Simulation summary

Task: estimate the MACE-MPA-0 (machine-learned potential) result for barium zinc mercury oxide (Ba4ZnHgO6) (Cc, no. 9).
Answer: formation energy from the elements -2.10 eV per atom

Task: estimate the MS-B86bl result for Hf2ZrTi3Sn3 intermetallic (Amm2, no. 38).
Answer: formation energy from the elements -0.45 eV per atom

Task: estimate the HSE result for barium iron cobalt carbide (Ba6FeCoC8) (P-1, no. 2) (remark: doubtful: it includes the strain energy of another functional's geometry).
Answer: formation energy from the elements 0.08 eV per atom

Q: What does HSE give for Mg3ZrTa2Zn3Sn3 (P-1, no. 2)?
A: The formation energy from the elements is -0.03 eV per atom.

Q: What does SevenNet-l3i5 (machine-learned potential) give for Hf7Zr3 (Immm)?
A: The formation energy from the elements is 0.05 eV per atom.

Q: What does MACE-MPA-0 (machine-learned potential) give for yttrium scandium nitride (YSc4N5) (C2/m, no. 12)?
A: The formation energy from the elements is -1.88 eV per atom.

Task: estimate the rVV10 result for Sc2CuSe (Cmcm) (remark: doubtful: it includes the strain energy of another functional's geometry).
Answer: formation energy from the elements -0.90 eV per atom

Q: What does HSE give for CrIrGa2 intermetallic (Fm-3m, no. 225) (remark: doubtful: it includes the strain energy of another functional's geometry)?
A: The formation energy from the elements is -0.42 eV per atom.